Simulation summary

We ran r2SCAN+rVV10 on the etch step *WCl3 + *Cl → WCl4(g) (the W is an adatom, and takes Cl from the terrace) on Cl-covered W(110) (5.3 Cl atoms per nm² on the terrace) (cell area 1.13 nm²) (remark: not checked against measurements) and found that its transition-state energy relative to the initial state of the path is 0.67 eV and its activation energy of the reverse reaction, measured from the adsorbed products is 0.13 eV. When the C11b MoSi₂ (321) twin boundary is calculated with r2SCAN (remark: not checked against measurements), the ideal work of separation is 3.18 J/m^2.